First-principles data

Formula & Symmetry & System & Functional & Remark & Result \\
\hline
gaseous CoI(CO)3 & - & name: tricarbonyliodocobalt & r²SCAN-D4//ωB97X-D3(BJ) & not checked against measurements; the double hybrid and the other functionals disagree; a ground state's spin is unsure; probably a little low, as the bonds to iodine come out too short & EA_v 1.80 eV \\
low-density a-InGaZnO4 (ρ = 5.53 g/cm³) & - & In atom (bonded to 6 O; 3.96 Å from the defect) at interstitial H (charge +1; as a hydroxyl; nearest metals In at 2.6 Å, In at 2.6 Å, Zn at 2.8 Å, Ga at 3.0 Å and Ga at 3.0 Å) & HSE06 on r²SCAN geometries & such values missed their lab check, which had only other elements; a learned potential made the glass & C_Q(¹¹⁵In) -170 MHz \\
NiAl3 & #62 & Al_Ni–V_Ni defect complex & DFT-PBEsol & the same calculation in r2SCAN missed its lab check on diffusion in compounds & E_f,eff (300 °C, stoichiometric composition) 2.57 eV \\
W(110) with 3.5 F per nm² on its terrace & - & etch step *WO2F + *F → WO2F2(g) (the W is an adatom, and takes F from the terrace), 1.13 nm² cell & transition-state theory on rev-vdW-DF2//r²SCAN+rVV10 & not checked against measurements; other bonds change too; the products lie above the transition state; the saddle may be that of another motion & log10 of the rate coefficient for barrier crossing in s⁻¹ at 25 °C 10.9; log10 of the rate coefficient for barrier crossing in s⁻¹ at 250 °C 11.7; log10 of the rate coefficient for barrier crossing in s⁻¹ at 600 °C 12.1 \\
ScGe (scandium monogermanide) & #63 & - & PBEsol + Boltzmann transport & the same calculation in r2SCAN missed its lab check & a-axis phonon-limited resistivity at 373 K 71.9 μΩ·cm; ρ_ph along the b axis at 373 K 38.5 μΩ·cm; phonon-limited electrical resistivity along c at 373 K 12.9 μΩ·cm; ρ_ph,avg at 373 K (average over directions) 25.6 μΩ·cm \\
wurtzite ZnO with Cd on 16.7% of the cation sites & - & stress-free, one quasi-random Zn40Cd8O48 cell, single domain & DFT-HSE06 & not checked against measurements & stiffness tensor element c11 196 GPa; stiffness tensor element c12 116 GPa; stiffness tensor element c13 102 GPa; stiffness tensor element c33 196 GPa; stiffness tensor element c44 38 GPa \\
gas-phase ion-pair formation e⁻ + CH2SiMe3 → CH3Si(CH)(CH3)2⁺ (rearranged) + H⁻ + e⁻ & - & parent molecule: trimethylsilylmethyl radical & PBE0-D3(BJ)//ωB97X-D3(BJ) & not checked against measurements & thermochemical onset at 0 K 9.38 eV \\
solid Ir(C15H26P)(CO) (C15H26P has SMILES CCP(CC)CC[c-]1c(C)c(C)c(C)c1C) & - & crystalline molecular solid, P21/c symmetry, primitive-cell Z = 4 & r²SCAN-D4//rev-vdW-DF2 & the same calculation in rev-vdW-DF2 missed its lab check on differences between like compounds & static sublimation energy without vibrational contributions 123.8 kJ mol⁻¹; heat of sublimation at 298 K (approximated as static energy − 2RT) 118.8 kJ mol⁻¹; dispersion component (D4) of the static energy of sublimation 76.7 kJ mol⁻¹ \\
a 6-atom Rh cluster on monolayer MoTe2 & - & unreacted with the surface & r²SCAN+rVV10 & this method missed its lab check; rests on an intact structure that is metastable against reacting with the surface; the flat form isn't level & energy of the heaped or upright form less the flat-lying form -0.87 eV \\
polar orthorhombic (Pca21) ZrO2 with C on 3.12% of the cation sites & - & stress-free, one quasi-random Zr31CO64 cell, lowest unconstrained path found for polarization reversal in 32 formula units & HSE06 on r²SCAN+rVV10 geometries & not checked against measurements & energy barrier for polarization reversal 56.9 meV per formula unit \\
gaseous SiCl2 & - & name: silicon dichloride & binary-encounter-Bethe (BEB) theory on Hartree-Fock orbitals with an ωB97M-V threshold & not checked against measurements & electron energy at the ionization cross section maximum 66 eV \\
wurtzite BeO & P63mc & vacancy of O, charge -2 & DFT-r2SCAN & leaves out electrons in basins with no nucleus & 3-atom average of the O net atomic charge (Bader) at 2.8 Å from the defect center -1.75 e; 2-atom average of the O net atomic charge (Bader) at 2.9 Å from the defect center -1.72 e; net atomic charge from Bader analysis for one O atom 4.6 Å from the center of the defect -1.70 e \\
amorphous ternary oxide containing indium and gallium in a mole ratio of 2 to 1 & - & In atom (bonded to 6 O; 3.59 Å from the defect) at an O vacancy (charge 0; the missing O was bonded to 4 In; nearest metals In at 1.9 Å, In at 2.1 Å, In at 2.2 Å, In at 2.6 Å and In at 3.6 Å) & DFT-r2SCAN & such values missed their lab check, which had only other elements; a learned potential made the glass; it may ionize in a larger cell & C_Q(¹¹⁵In) -131 MHz; quadrupolar asymmetry parameter η_Q 0.27 \\
the gas-phase dissociation Zn(OH)(hfac) → Zn(hfac) + OH & - & hfac: hexafluoroacetylacetonato & B2GP-PLYP-D3(BJ)//ωB97X-D3(BJ) & not checked against measurements & ΔE_diss(0 K) 4.08 eV \\
conversion of singlet distorted octahedral [Zr(OH)4(H2O)2] to singlet trigonal bipyramidal [Zr(OH)4(H2O)] in aqueous solution & - & stoichiometry completed with H₂O(l) & LC-ωPBE-D3(BJ)/SMD//B3LYP-D4 with no outer waters & not checked against measurements & standard-state Gibbs free energy change (25 °C) 3.1 kJ mol⁻¹ \\
Ni2Si & Pnma & interstitial H, another low site, H next to 3 Ni and 2 Si, 1.58 Å from the nearest ideal Ni site & PBEsol on rescaled r²SCAN geometries & not checked against measurements & relative energy E_rel with respect to the site most favoured by r2SCAN (H with 5 Ni and 1 Si neighbours, no zero-point correction) 0.29 eV \\